DFT results

According to DFT (r2SCAN), an In atom (bonded to 6 O; 3.94 Å from the defect) at an O vacancy (charge 0; the missing O was bonded to 4 In; nearest metals In at 2.0 Å, In at 2.1 Å, In at 2.5 Å, In at 2.5 Å and Ga at 3.5 Å) in low-density amorphous structure of InGaZnO4 at 5.53 grams per cubic centimetre (remark: not checked against measurements; a learned potential made the glass; with the core hole its sign may differ) has an initial-state indium 1s core-electron binding energy minus its mean value in the film without defects of 0.23 eV and an In 1s BE shift (initial state only, same atom, defective minus pristine) of 0.04 eV.